{"compound": "CoF6Zn", "space_group": "No. 163", "method": "r2SCAN+U", "net magnetic moment μ [μB per atom]": 0.00}
{"compound": "Al4Fe5V", "space_group": "No. 123", "method": "r²SCAN", "L*": 78, "color coordinate a*": 1, "colour coordinate b*": 0.00, "C* value in CIELAB color space": 1}
{"compound": "MoO6WZn2", "space_group": "No. 14", "method": "r2SCAN+U", "electric field gradient Vzz at Mo [×10²¹ V/m²]": 6.11, "Mo-site field-gradient asymmetry parameter": 0.28, "absolute value of eQV_zz/h at the molybdenum nucleus [MHz]": 3.25, "highest ν_NQR(Mo) [MHz]": 0.961}
{"compound": "BiGaSbSr2", "space_group": "No. 59", "method": "r2SCAN+rVV10", "electric field gradient Vzz at Sr [×10²¹ V/m²]": 0.82, "Sr-site field-gradient asymmetry parameter": 0.43, "absolute value of eQV_zz/h at the strontium nucleus [MHz]": 6.02, "highest ν_NQR(Sr) [MHz]": 0.988, "electric field gradient Vzz at Ga [×10²¹ V/m²]": 8.38, "Ga-site field-gradient asymmetry parameter": 0.82}